DD-r²SCAN gives a H interstitial in zinc-blende Si0.5Ge0.5 (alloy with ordered site occupancy, spin-only moment 1 μ_B at charge state 0, 0 μ_B at charge state -1) (remark: one charge is never the lowest (negative U); such values missed their lab check) a reorganization energy in charge state 0, from the optimized geometry of charge state -1 of 0.10 eV, a Huang–Rhys factor in charge state 0, starting from the geometry of charge state -1 of 5.6, an effective phonon frequency ħΩ for charge state 0 in the 0/-1 configuration coordinate diagram of 17 meV, a reorganization energy in charge state -1, from the optimized geometry of charge state 0 of 0.12 eV, a Huang–Rhys factor in charge state -1, starting from the geometry of charge state 0 of 6.4 and an effective phonon frequency ħΩ for charge state -1 in the 0/-1 configuration coordinate diagram of 19 meV.
RPBE gives the Σ19 (532)[-111] STGB in fcc Ir (remark: not checked against measurements) a separation work of 3.72 J/m2.
DFT-LDA gives wurtzite GaN with 4.17% B on the cation sublattice (biaxially strained (-1%) (0001) film, single Ga46B2N48 SQS, coherent polarization reversal through the layered hexagonal phase) (remark: the same calculation in r2SCAN+rVV10 missed its lab check; real films switch at far lower fields) a forward intrinsic coercive field (maximum-slope estimate from the switching path) of 46.4 MV/cm and a theoretical intrinsic coercivity from the steepest slope of the polarization-reversal path, backward of 46.5 MV/cm.
HSE06 on r²SCAN geometries gives an In atom (bonded to 6 O; 3.37 Å from the defect) at an O vacancy holding one H (charge -1; as H on metal; the missing O was bonded to 1 In, 1 Ga and 1 Zn; nearest metals Zn at 1.8 Å, In at 2.4 Å, Ga at 2.8 Å, In at 2.9 Å and Zn at 3.0 Å) in low-density non-crystalline InGaZnO4 (mass density 5.53 g/cm³) (remark: such values missed their lab check, which had only other elements; a learned potential made the glass; metals trap two of the electrons, and in HSE06 such forms are almost never as stable as charge +1; includes a lasting rearrangement of the glass) a ¹¹⁵In quadrupolar coupling constant C_Q of -170 MHz.
PBEsol on r²SCAN geometries gives Na on Ta's site in amorphous Cu50Ta50 (mean over sites) (remark: not checked against measurements; a learned potential made the glass; some hops differ from the host atom's; only 1 site gave a value; sites were chosen for an easy hop of the host's atom) an E_b(solute–V_Ta), neighbouring pair, positive for attraction of 1.28 eV.
LAK on r²SCAN geometries gives an O atom (bonded to 1 In and 3 Zn; 2.72 Å from the defect) at an O vacancy (charge 0; the missing O was bonded to 2 In and 2 Zn; nearest metals Zn at 1.6 Å, In at 1.7 Å, In at 2.4 Å, Zn at 2.4 Å and Zn at 3.7 Å) in amorphous oxide with a metal composition of In:Ga:Zn = 2:1:3 (remark: such values missed their lab check; a learned potential made the glass) a ¹⁷O quadrupole coupling constant (C_Q) of -2.09 MHz.
DD-r²SCAN gives a C interstitial in baddeleyite-type HfO2 (total spin moment of 1 μB in the +3 charge state and 0 μB in the +2 charge state, with a metastable structure in the +2 charge state) (remark: one charge is never the lowest (negative U); the host also self-traps holes; such values missed their lab check) an emission linewidth at 0 K for hole capture by the +2 charge state of 0.66 eV.
ωB97M-V//r²SCAN+rVV10 predicts that the reaction Mg(py)2* + 2 Cl* → Mg vacancy + MgCl2(py)2(g) (py = pyridine) at a top Mg atom (originally bonded to 5 Cl) on MgCl2(10-14) (in-plane supercell area: 1.56 nm2) (remark: not checked against measurements; a state may be metastable) has a desorption energy of the etching product of 2.31 eV.
r²SCAN+rVV10 predicts that (dimethylamino)trimethylsilane adsorbed on Mo(110) + (2×1)-O(3-fold hollow) at θ = 1/2 (1.12 nm² periodic slab model) (remark: not checked against measurements) has an E_ads of the molecule (negative = bound) of -0.93 eV.
PBE0-D3(BJ) on r²SCAN+rVV10 geometries predicts that the reaction Al-O + CH3OH → Al-OCH3 + H-O of one molecule with one Al-O bond in a-Al2O3 (one 1.72 Å bond screened for low product energy, nearest neighbours 4 O for the attacked Al and 3 Al for the leaving O, whose remaining bonds lie 127° and 148° from this one) (remark: a learned potential made the glass; the molecule falls apart with no barrier; the attacked bond doesn't fully break) has a calculated cell bandgap at the Γ point after the reaction of 6.50 eV.
transition-state theory on r²SCAN+rVV10 predicts that the reaction Mo(cht)(CO)3 → C10H7MoO3* + H* (by C-H scission, with the H going to the surface's N; Mo(cht)(CO)3 = tricarbonyl(cycloheptatriene)molybdenum) on bare (100) face of TiN (supercell area 1.16 nm², p_gas = 10 Pa) (remark: this method missed its lab check on sticking probabilities; the adsorbed molecule has a nearly broken bond; the product can fall back, so it assumes a further step that takes 1 s; with estimated vibrations) has a common logarithm of the net per-site reaction rate in s⁻¹ at 150 °C, competition from other reactions ignored of -17.2, a common logarithm of the net per-site reaction rate in s⁻¹ at 250 °C, competition from other reactions ignored of -13.9, a common logarithm of the net per-site reaction rate in s⁻¹ at 350 °C, competition from other reactions ignored of -11.6 and a common logarithm of the net per-site reaction rate in s⁻¹ at 450 °C, competition from other reactions ignored of -10.0.
DFT-LDA predicts that polar orthorhombic Hf0.5Zr0.5O2 with both Ge substitution (6.25% of cation sites) and uncompensated O-site vacancies (1.56% of O sites) (stress-free, Hf15Zr15Ge2O63 SQS supercell, one configuration) (remark: not checked against measurements) has a direction-averaged clamped-strain static permittivity of 25.0, an orientationally averaged ε_∞ of 5.37, a clamped static relative permittivity along a (long axis) of 23.8, a low-frequency dielectric constant along [010], clamped cell of 26.0 and a static dielectric constant along the polar c axis at fixed strain of 25.3.
RPBE//r²SCAN+rVV10 gives octylphosphonic acid adsorbed on bare Ru(0001) (1.57 nm² cell) (remark: not checked against measurements; crowded by its periodic images) an E_ads of the molecule (negative = bound) of 0.43 eV.
optB88-vdW//rev-vdW-DF2 predicts that H2_ad on the Si-terminated (112) facet of tetragonal MoSi2 in the presence of 16.9 preadsorbed silicon atoms per nm² (periodic surface cell of 1.24 square nanometres) (remark: the same calculation in rev-vdW-DF2 missed its lab check on clean surfaces; the surface itself rearranges; the layer rearranges into a lower form than its reference; the layer has a lower arrangement that the search missed) has an adsorption energy ΔE_ads (exothermic negative) of -0.10 eV and a shift in adsorption energy vs. the clean surface (positive if weaker) of -0.02 eV.
HSE06 hybrid DFT gives polar orthorhombic (Pca21) Hf0.5Zr0.5O2 with Gd on 6.25% of the cation sites and F on 3.12% of the anion sites (0 GPa, Hf15Zr15Gd2O62F2 quasirandom supercell, single configuration, single domain, 1-axis on the long axis, 3-axis on the polarization vector as defined from cubic fluorite) (remark: not checked against measurements) a piezoelectric charge constant d33 of -1.7 pm/V, a piezoelectric charge constant d31 of -4.2 pm/V, a piezoelectric charge constant d32 of -2.0 pm/V, a piezoelectric charge constant d15 of -4.0 pm/V, a piezoelectric charge constant d24 of 6.4 pm/V and a substrate-clamped piezoelectric response d33,f along c of -3.41 pm/V.
r²SCAN on r²SCAN+rVV10 geometries predicts that a free-standing ZrO2 slab (parent phase: polar orthorhombic Pca21, orientation: (111), cation layers: 5) (polarization along c, H2O adsorbed on both sides, 1 per side per 46 Å² surface cell) (remark: the same calculation in r2SCAN+rVV10 missed its lab check; includes the effect of the field from its faces' net charge; it may have no barrier to the lower form; only metastable) has a ΔE_ads per H2O vs. the bare slab (exothermic if negative) of -1.533 eV.